{"compound": "CaMgZnWO6", "space_group": "R3, No. 146", "method": "WC", "enthalpy of mixing ΔH_mix from the R3 end members CaZn2WO6 and CaMg2WO6 [meV atom⁻¹]": 10.85}